DFT results

| Crystal | Case | Theory | Remark | IR intensity per cell with the field normal to the surface [km/mol] |
|---|---|---|---|---|
| SiO2(101) (α-cristobalite, 4.9 single silanols/nm²) | band of the skeletal bend at CH bonded to two C and Ru (mixed with the antisymmetric Ru-C stretch of CH bonded to two C and Ru; the lower in wavenumber of 2 such; 2 modes per cell) at the reacting site before the step O-Ru(C5H5)* + HCOOH → O-Ru(O2CH)* + CpH (earlier: RuCp2 binds at O-H and loses Cp as CpH), 1.6 nm² surface cell | rev-vdW-DF2 | not checked against measurements | 1.6 |